First-principles data

At the PBEsol on HSE06 geometries level, a nearest-neighbor O_N–V_Ga pair in wurtzite gallium nitride (charge -1, spin 1/2, about C1 symmetry, nucleus: Ga with 4 N at 1.92 to 1.95 Å, 1.92 Å from the atom with the most spin) shows a CQ(⁶⁹Ga) of 10.3 MHz and an atomic spin population (Voronoi partitioning) of -0.001 electrons.